| compound | system | functional | remark | electron potential energy in vacuum outside the positive polar surface minus that outside the negative one [eV] |
|---|---|---|---|---|
| vacuum-separated HfO2 (111) slab containing 5 cation planes and constructed from the non-centrosymmetric orthorhombic structure (space group Pca2_1) | polar axis c, with 6 H2O taken up on each face per 45 Å² cell | r2SCAN on r2SCAN+rVV10 geometries | not checked against measurements; some molecules are loosely bound and turn easily; sensitive to the arrangement of H | -3.05 |